DFT results

Within r²SCAN+rVV10, the P21/c monoclinic phase of ZrO$_{2}$ with Si dopants occupying 6.25% of cation sites (ε$_{xx}$ = ε$_{yy}$ = -2% referred to the polar phase's (111) plane, this phase's own lowest-energy orientation, one SQS realization, Zr$_{30}$Si$_{2}$O$_{64}$) (remark: the monoclinic phase is strongly distorted) is found to have an effective coordination number of Si of 4.0, a mean bond length of Si of 1.667 Å, an effective coordination number of Zr of 6.2, a mean bond length of Zr of 2.120 Å, an effective coordination number of O of 2.9 and a mean bond length of O of 2.068 Å.
Within RPBE//rev-vdW-DF2, CH$_{2}$C(C)CC/Ru(0001) (remark: the same calculation in rev-vdW-DF2 missed its lab check) is found to have a formation energy (against CH4(g) and H2(g)) of 7.50 eV.
a free-standing (110) film of 16 cation layers cut from monoclinic (P21/c) HfO2 (bare) was studied in r²SCAN+rVV10 (remark: not checked against measurements), where its surface stress along the cell's 5.25 Å edge (positive if tensile) equals -2.29 N/m, its surface stress perpendicular to the cell's 5.25 Å edge (positive if tensile) equals 1.62 N/m and its magnitude of the shear surface stress along the cell's 5.25 Å edge equals 0.24 N/m.
wurtzite ZnO doped with Ga (4.17% of cation sites), charge-compensated by cation vacancies (2.08% of cation sites) (unstressed single-domain crystal, disorder represented by a single Zn$_{45}$Ga$_{2}$O$_{48}$ quasirandom cell) was studied in r²SCAN+rVV10 (remark: not checked against measurements), where its elastic constant C11 equals 200 GPa, its elastic constant C12 equals 124 GPa, its elastic constant C13 equals 110 GPa, its elastic constant C33 equals 208 GPa and its elastic constant C44 equals 36 GPa.
V_O–S complex near the a-Al$_{2}$O$_{3}$/a-InGaZnO$_{4}$ interface (a-InGaZnO$_{4}$ side of interface 1, d = 6.4 Å) was studied in DFT-HSE06 (remark: one site in one model; its depth differs with its charge; not checked against measurements), where its binding energy (positive if bound) relative to a free S atom (charge +1 before and after) equals 1.95 eV.
Within scalar-relativistic CCSD(T), a single gas-phase pair of neutral He and Re atoms (lowest state identified, atoms colliding head-on, vs. initial relative kinetic energy) (remark: not checked against measurements) is found to have a distance of closest approach (at 300 eV) of 0.4732 Å, a distance of closest approach (at 1000 eV) of 0.2988 Å and a distance of closest approach (at 3000 eV) of 0.1835 Å.
Within DFT-HSE06, O$_{N}$-Va$_{B}$ in c-boron nitride (most stable geometry for each charge state) (remark: not checked against measurements) is found to have a transition level above valence band (-1/-2) of 2.86 eV, a pressure coefficient of the transition level's height above the valence band (-1/-2) of 6 meV/GPa and a pressure coefficient of the transition level's depth below the conduction band (-1/-2) of -2 meV/GPa.
Within DFT-r2SCAN, interstitial H near the interface of Si3N4 on the polar faces of Al0.25Ga0.75N (1.7 Å into the amorphous Si3N4 from interface 1, the metal face, (0001), of Al0.25Ga0.75N against Si3N4, bonded to 1 N at charge +1, bonded to 1 Ga at charge -1) (remark: one site in one model; the defect moves or rebonds away from this site; the same calculation in HSE06 missed its lab check) is found to have a transition level above valence band of Al0.25Ga0.75N (+1/-1) of 2.49 eV.
Within detailed balance with unit sticking on r²SCAN+rVV10//rev-vdW-DF2, AlHCl2 adsorbed on Al-terminated θ-CuAl2(001) (remark: the same calculation in rev-vdW-DF2 missed its lab check on binding energies) is found to have a log10 of the desorption rate constant in s⁻¹ (200 °C) of -2.7, a log10 of the desorption rate constant in s⁻¹ (300 °C) of 0.6 and a log10 of the desorption rate constant in s⁻¹ (400 °C) of 3.0.
Within ωB97M-V/C-PCM//B3LYP-D4, the aqueous-phase reaction of HF and CH3COOH with the silicon cluster model Si(OH)$_{3}$-SiH$_{3}$ that breaks the Si–Si bond (with 3 extra water molecules treated explicitly, 1 mol L⁻¹ preassembled etchant, via an associative pathway) (remark: this method missed its lab check) is found to have a Gibbs energy of the reactant complex relative to the separated reactants (25 °C) of 15.3 kJ/mol, a Gibbs energy of the first transition state relative to the separated reactants (Si-F forms, 25 °C) of 57.1 kJ/mol, a Gibbs energy of the intermediate relative to the separated reactants (adduct, 25 °C) of 42.6 kJ/mol, a Gibbs energy of the second transition state relative to the separated reactants (Si-Si breaks and H transfer, 25 °C) of 78.5 kJ/mol and a Gibbs energy of the product complex relative to the separated reactants (25 °C) of -120.6 kJ/mol.
substitutional Sb on Si sites at the Σ11 (113)[1$\bar{1}$0] symmetric tilt grain boundary of fluorite-type NiSi$_{2}$ (0.72 nm² per solute atom) was studied in DFT-r2SCAN (remark: not checked against measurements), where its segregation energy from a substitutional site in bulk NiSi2 (negative if bound) (most stable site) equals -1.70 eV.
Within r²SCAN+rVV10//rev-vdW-DF2, an adlayer of CH$_{3}$C on the Si-terminated (110) surface of Mo$_{5}$Si$_{3}$ (cell cross-section 1.01 nm^2) (remark: not checked against measurements) is found to have a mean formation energy per adsorbate (9.9 per nm², against CH4(g) and H2(g)) of 2.35 eV.
An F atom (bonded to C, and to W of the surface) of intact adsorbed hexafluoroacetylacetone (enol) on pristine W(110) (surface concentration Γ = 0.88 nm⁻²) was studied in r²SCAN on r²SCAN+rVV10 geometries, where its Bader charge of F (ground state) equals -0.68 e, its Bader charge of F (with the core hole, counting its charge) equals 0.00 e and its adsorbate's gain of Bader electrons with the core hole (which overstates the charge transfer) equals 0.43.
Within transition-state theory on ωB97M-V//r²SCAN+rVV10, the reaction O-H* + MoO2Cl2 → O-MoO2Cl* + HCl at a full inhibitor layer of (dimethylamino)trimethylsilane (bound by SiMe3(NMe2) + H* → SiC3H9* + C2H7N; 0.7 per nm²) on methylated amorphous SiO2 (a model of SiOCH), with 2.8 Si-CH3 and 1.4 OH per nm² (1.45 nm² cell, gas at 10 Pa) (remark: not checked against measurements; one patch of a glass that a learned potential made; the slab may have a lower form; with estimated vibrations) is found to have a log10 of the net rate per site in s⁻¹, ignoring competing reactions (250 °C) of -6.5, a log10 of the net rate per site in s⁻¹, ignoring competing reactions (400 °C) of -5.0 and a log10 of the net rate per site in s⁻¹, ignoring competing reactions (550 °C) of -4.1.
Within DFT-r2SCAN, hydrogen interstitial near the interface between orthorhombic Hf$_{0.5}$Zr$_{0.5}$O$_{2}$(100) and amorphous SiO$_{2}$ (2.7 Å into the amorphous SiO2 from interface 2, bonded to 1 O at charge +1, bonded to 1 Si + 1 Zr at charge -1, Fermi level at the VBM of orthorhombic Hf0.5Zr0.5O2, against H2 molecules) (remark: one site in one model; not checked against measurements) is found to have a formation energy (charge 0) of 2.24 eV.
Within DFT-PBEsol, the band of the Ga-O stretch of OH bonded to Ga (mixed with the bend of OH bonded to two Zn; the lower in wavenumber of 2 such; one mode per cell) on a-InGaZnO$_{4}$ (6.9 OH/nm²) (supercell cross-section 1.2 nm²) (remark: not checked against measurements; one small patch, and a learned potential made the glass; rough, from few k-points) is found to have an infrared intensity (per cell, summed over both in-plane directions) of 39 km/mol.
Within ωB97M-V/SMD//B3LYP-D4 with no outer waters, the [Ni(SO$_{4}$)(OH)(H$_{2}$O)$_{4}$]⁻ anion in water (octahedral, triplet, ligand bound by 1 sulfuryl O; ligand, in any protonation state: sulfate) is found to have an intrinsic atomic orbital charge on Ni of 1.38 e, an intrinsic atomic orbital charge on the SO4 ligand of -1.70 e, a mean intrinsic atomic orbital charge per water ligand of 0.03 e, an intrinsic atomic orbital charge on the hydroxide ligand of -0.77 e, an intrinsic atomic orbital charge on the most positive H of 0.428 e and a spin population on Ni of 1.77.
Within DFT-PBEsol, carbon (#227) (strained along the (110) plane normal, no lateral cell relaxation) is found to have a true tensile stress (at 18% tensile strain) of 113.0 GPa.
Within r²SCAN+rVV10//rev-vdW-DF2, the reaction Ta(CH3OH)N* → TaN* + CH3OH* on N-terminated ε-TaN(10-11) (remark: the same calculation in rev-vdW-DF2 missed its lab check; the barrier may be far too high, as the path may not begin at the reactant's lowest pose) is found to have an activation barrier from the adsorbed reactant of 1.22 eV.
Within DFT-r2SCAN, H_i in a-In-Ga-Zn-O (In:Ga:Zn = 1:3:6) (structure 3, 154 atoms per cell) (remark: a learned potential made the glass; not checked against measurements; the RPA puts such levels lower in energy) is found to have a transition level below conduction band (+1/-1, between each charge's most stable site, counting only the hydride at -1) of -0.76 eV and a transition level below conduction band (+1/-1, between each charge's most stable site) of -0.76 eV.
tetragonal (P42/nmc) ZrO2 with Sc on 18.8% of the cation sites and compensating vacancies on 4.69% of the O sites (stress-free, one quasi-random Zr26Sc6O61 cell) was studied in DFT-PBEsol (remark: the same calculation in r2SCAN+rVV10 missed its lab check), where its mean static permittivity (at fixed strain) equals 31.3, its lowest principal static permittivity (at fixed strain) equals 26.0, its middle principal static permittivity (at fixed strain) equals 32.2 and its highest principal static permittivity (at fixed strain) equals 35.6.
Te$_{Si}$-O$_{i}$ in diamond cubic elemental silicon (charge +2, C1 but nearly Cs symmetry, local vibrational mode: the highest of 2, an asymmetric Si-O-Si stretch) was studied in DFT-r2SCAN, where its harmonic wavenumber equals 1149 cm-1, its harmonic wavenumber (64-site cell, one k-point) equals 1132 cm-1 and its harmonic wavenumber (¹⁸O in place of ¹⁶O at the defect's O) equals 1097 cm-1.
The point defect La$_{Ga}$ in CuAu-ordered Ga$_{0.5}$Al$_{0.5}$As (#115) (ordered phase of the alloy) was studied in DFT-r2SCAN (remark: this charge state isn't settled), where its distance from the La atom to its nearest neighbour, As (charge 0) equals 2.80 Å and its displacement of the La atom from the lattice site (charge 0) equals 0.91 Å.
Within rev-vdW-DF2, Mo in place of one Si atom in the top plane of the Si-terminated tetragonal MoSi2(112) surface is found to have a height of Mo above the clean surface's top atoms of -0.23 Å, a displacement of Mo from the lattice site of 0.71 Å, a distance from Mo to the nearest Si of 2.39 Å, a distance from Mo to the nearest Mo of 2.54 Å, a Bader charge of Mo of 0.12 e and a largest displacement of a host atom of 0.55 Å.
Within a collision-limit estimate on ωB97M(2)//PBE0-D3(BJ), the gas-phase reaction YCp2(SMe) → YCp2 + SMe (remark: not checked against measurements) is found to have a log10 of an upper bound on the high-pressure rate constant in s⁻¹ (200 °C) of -23.2, a log10 of an upper bound on the high-pressure rate constant in s⁻¹ (300 °C) of -15.9 and a log10 of an upper bound on the high-pressure rate constant in s⁻¹ (400 °C) of -10.7.
Within rev-vdW-DF2, CO on the silicon-terminated PtSi(011) surface, Miller index referred to axes b < a < c (remark: this method missed its lab check on binding energies) is found to have a harmonic free energy of adsorption at 10 Pa (200 °C) of 0.47 eV, a harmonic free energy of adsorption at 10 Pa (300 °C) of 0.69 eV and a harmonic free energy of adsorption at 10 Pa (400 °C) of 0.91 eV.
Within r²SCAN+rVV10, a free-standing (112) slab of tetragonal (P42/nmc) ZrO$_{2}$ with 8 cation layers (clean slab, indexed to a 3.6 × 3.6 × 5.2 Å bulk cell) (remark: not checked against measurements; it may have no barrier to the lower form; only metastable) is found to have a surface stress along the cell's 5.08 Å edge (positive if tensile) of -2.04 N/m, a surface stress perpendicular to the cell's 5.08 Å edge (positive if tensile) of 4.41 N/m and a magnitude of the shear surface stress along the cell's 5.08 Å edge of 0.06 N/m.
Ti at the Σ13 (431)[$\bar{1}$11] STGB in bcc Mo (replacing Mo at the most open boundary site, coverage of one solute atom per 1.01 nm²) was studied in DFT-r2SCAN (remark: this method missed its lab check), where its segregation energy from a substitutional site in bulk Mo (negative if bound) equals -0.04 eV.
Within B3LYP-D4/C-PCM, TS2 for cleavage of the Ga–As bond of the GaAs model cluster Ga(OH)$_{2}$(H$_{2}$O)-AsH$_{2}$ by H$_{3}$PO$_{4}$ in water (6 further explicit waters, etchant at 1 mol/L, a path on which the metal first binds the new group; at this point: H transfer) is found to have a Ga-As distance (bond to the leaving group) of 2.430 Å and a magnitude of the imaginary frequency of 997 cm-1.
Within PBE0-D3(BJ)/SMD//B3LYP-D4, the breaking of the Si-O bond in a cluster model of SiO$_{2}$, Si(OSiH$_{3}$)$_{2}$F-OSiH$_{3}$, by HF with H$_{3}$O⁺ participation in the aqueous phase (with 3 extra water molecules treated explicitly, 1 mol L⁻¹ preassembled etchant, via an associative pathway) (remark: this method missed its lab check; in ωB97M-V/SMD it lies below a neighboring minimum, so is no barrier from that side) is found to have a Gibbs energy of the third transition state relative to the separated reactants (Si-O breaks, 25 °C) of 56.8 kJ/mol.
A Si atom (bonded to 4 N at 1.68 to 1.76 Å; 5.5 Å into the amorphous Si3N4 from the interface) in a stack of SiO$_{2}$/Si$_{3}$N$_{4}$ stack (structure 2) was studied in PBEsol ΔSCF on HSE06 geometries (remark: atoms' shifts narrowly missed their lab check; one small model of the interface; the frozen core made Si's shifts 12% too large in test molecules), where its core-level Si 2p binding-energy shift (relative to the mean line inside the amorphous Si3N4) equals -0.26 eV, its initial-state part of the Si 2p shift (relative to the mean line inside the amorphous Si3N4) equals -0.30 eV and its final-state (screening) part of the Si 2p shift (relative to the mean line inside the amorphous Si3N4) equals 0.04 eV.
the aqueous cleavage of the In-O bond of In(OH)2(H2O)-OZn(OH)(H2O)2 (a cluster model of an oxide of In, Ga, Zn or Sn, such as IGZO or ITO) by F⁻ (3 additional explicit H₂O, etchant at 1 mol L⁻¹, path starting with binding of the new group at the metal center) was studied in PBE0-D3(BJ)/SMD//B3LYP-D4 (remark: this method missed its lab check; the change with temperature is unreliable; the metal has fewer neighbors than in many solids, so may react far more easily than its film; the metal may hold too few waters; ωB97M-V's barriers on metals are below measured ones; forms with a further bridge, which can be much lower, were left out), where its log10 of the Eyring rate per bond in s⁻¹ (80 °C, 1 mol/L of etchant) equals 6.5.